First-principles data

Au3 Mn1(100) (I4/mmm) (slab thickness = 8.0 Å) was studied in BEEF-vdW, where its work function equals 4.95 eV. A neutral N monovacancy (v_N) in Ga1 N1 V3 (Cmcm) (calculated in a cell of 30 atoms) was studied in SOGGA, where its density of states within about 0.4 eV of the Fermi level equals 0.773 states/eV per atom. Within HSEsol, Al1 Co1 Nb1 (Pnma) is found to have a computed band gap of 0.00 eV. As1 Ba1 F1 Mg1 (P4/nmm) was studied in DFT (PBEsol), where its volume equals 22.5 Å³/atom. A neutral Cd vacancy (site 1 of 2) in CdSnSe2 (P-1) (24-atom cell) was studied in hybrid DFT (HSE06), where its computed gap between filled and empty levels equals 0.000 eV. Within rev-vdW-DF2, a neutral Os-on-Y antisite defect (Os_Y) in B2 Os3 Y1 (P6/mmm) (calculated in a cell of 36 atoms) is found to have a density of states within about 0.4 eV of the Fermi level of 0.560 states/eV per atom. As incorporated on the P sublattice (As_P) (3-fold site) in Ni1 P1 Rh1 (P31m) (1 out of 9) was studied in DFT (PBEsol), where its substitution energy equals 0.76 eV. F5 K1 Rb4(100) (I4/mmm) (slab thickness = 5.9 Å) was studied in hybrid DFT (HSE06), where its mean distance to the nearest neighbour equals 2.736 Å, its distance between the film's outermost nuclei equals 3.883 Å and its shortest distance between two atoms equals 2.663 Å.